[HSE06 on r2SCAN geometries] amorphous InGaZnO4 of low density (5.53 g/cm³), O atom (of a hydroxyl; neighbours Ga at 1.90 Å (which has 4 O), Ga at 1.97 Å (6 O); H at 1.021 Å; 1.02 Å from the defect) at interstitial H (charge -1; as a hydroxyl; nearest metals Ga at 2.4 Å, Ga at 2.5 Å, Zn at 2.5 Å, Zn at 2.7 Å and In at 2.9 Å) (remark: such values missed their lab check; a learned potential made the glass; metals trap two of the electrons, and in HSE06 such forms are almost never as stable as charge +1; includes a lasting rearrangement of the glass): nuclear quadrupole coupling constant C_Q of ¹⁷O = 7.24 MHz, quadrupolar asymmetry = 0.10